formula, symmetry, system, functional, remark, surface energy [J/m2]
La2AlSi, P21/m, "(100) surface, 17.5 Å film", WC, doubtful: it includes the strain energy of another functional's geometry, 1.1
La2Ni2Ga (100) surface, "P4/mbm, #127", film thickness 3.6 Å, HSE, doubtful: it includes the strain energy of another functional's geometry, 1.0
NaCrF6 (001) surface, "Fm-3m, #225", film thickness 8.1 Å, r2SCAN+rVV10, doubtful: the reference from which the result counts may be unsound, 0.0
Au2InSn (100) surface, "Pmmn, #59", film thickness 4.2 Å, GGA-PBEsol, -, 0.7
Sc2TaNbGe2, P-4m2, "(001) surface, 22.1 Å film", HSEsol, doubtful: it includes the strain energy of another functional's geometry, 1.2
Zr5Te4 (101) surface, "I4/m, #87", film thickness 7.2 Å, PET-OMat-S (machine-learned potential), -, 1.1
ReO3 (10-10) surface, "P6/mmm, #191", film thickness 15.4 Å, HSE12s+SOC, doubtful: it includes the strain energy of another functional's geometry, 1.2
Ca2RuGa3 (10-10) surface, "P63/mmc, #194", film thickness 14.2 Å, MS-B86bl, doubtful: it includes the strain energy of another functional's geometry, 0.8
HfNb2Ga2, P4/mbm, "(100) surface, 7.0 Å film", vdW-DF-C09, doubtful: it includes the strain energy of another functional's geometry, 2.9
LaRu2Ge2 (100) surface, "I4/mmm, #139", film thickness 6.4 Å, r²SCAN, -, 1.9
Hf4AlP (101) surface, "P4/mcc, #124", film thickness 6.1 Å, PET-OMAD-S (machine-learned potential), -, 1.9
Pt3Ni2Au (110) surface, "P4/mmm, #123", film thickness 5.8 Å, r²SCAN, doubtful: it includes the strain energy of another functional's geometry, 2.0